Calculated properties

1. gas-phase dissociative electron attachment e⁻ + SnCl2(NHMe2) → SnCl(NHMe2)⁻ (as loosely held pieces) + Cl: PBE0-D3(BJ)//ωB97X-D3(BJ) (remark: not checked against measurements) thermochemical threshold at 0 K 3.39 eV
2. Rh(CO)$_3$⁺ formation from gas-phase RhBr(CO)$_3$ (e⁻ + RhBr(CO)$_3$ → Rh(CO)$_3$⁺ + Br + 2e⁻): B2GP-PLYP-D3(BJ)//ωB97X-D3(BJ) (remark: not checked against measurements) thermochemical threshold at 0 K 10.80 eV
3. the gas-phase dissociative electron attachment e⁻ + AlMe2Cl → AlMeCl⁻ + CH3: r²SCAN-D4//ωB97X-D3(BJ) (remark: not checked against measurements) thermochemical threshold at 0 K 1.94 eV
4. gas-phase dissociative electron attachment e⁻ + TeMe(vinyl) → TeMe + C2H3⁻: r²SCAN-D4//ωB97X-D3(BJ) (remark: not checked against measurements) thermochemical threshold at 0 K 2.01 eV
5. Se(SiH$_3$)⁺ formation from gas-phase SeH(SiH$_3$) (e⁻ + SeH(SiH$_3$) → Se(SiH$_3$)⁺ + H + 2e⁻): B2GP-PLYP-D3(BJ)//ωB97X-D3(BJ) (remark: not checked against measurements) thermochemical threshold at 0 K 12.21 eV
6. NbF$_5$⁻ + AsH$_3$ channel of dissociative attachment to NbF$_5$(AsH$_3$) in the gas phase: r²SCAN-D4//ωB97X-D3(BJ) (remark: not checked against measurements) thermochemical threshold at 0 K -1.19 eV
7. gas-phase ion-pair formation e⁻ + n-C5H12 → CH3CHCH2CH2CH3⁺ + H⁻ + e⁻, parent molecule: pentane: CCSD(T)//ωB97X-D3(BJ) (remark: not checked against measurements) thermochemical threshold at 0 K 10.55 eV
8. the gas-phase dissociative ionization e⁻ + IrCp(NCMe) → Ir(NCMe) + Cp⁺ + 2 e⁻, NCMe: acetonitrile: PBE0-D3(BJ)//ωB97X-D3(BJ) (remark: not checked against measurements) thermochemical threshold at 0 K 11.74 eV
9. gas-phase dissociative ionization e⁻ + MoO2(NMe2)2 → MoO2(NMe2)⁺ + NMe2 + 2 e⁻: PBE0-D3(BJ)//ωB97X-D3(BJ) (remark: not checked against measurements) thermochemical threshold at 0 K 11.26 eV
10. gas-phase electron-impact dissociative ionization ZrI + e⁻ → I⁺ + Zr + 2e⁻: PBE0-D3(BJ)//ωB97X-D3(BJ) (remark: not checked against measurements; includes a large, rough spin-orbit shift; a ground state's spin is unsure; an atom's spin-orbit lowering may be too small) thermochemical threshold at 0 K 13.99 eV
11. gas-phase negative-ion formation process OsI + e⁻ → I + Os⁻: ωB97M-V//ωB97X-D3(BJ) (remark: not checked against measurements) thermochemical threshold at 0 K 1.58 eV
12. gas-phase dissociative ionization e⁻ + Si2H5(NiPr2) → SiH3SiH2NCH(CH3)2 + iPr⁺ + 2 e⁻, parent molecule: (diisopropylamino)disilane: r²SCAN-D4//ωB97X-D3(BJ) (remark: not checked against measurements) thermochemical threshold at 0 K 10.39 eV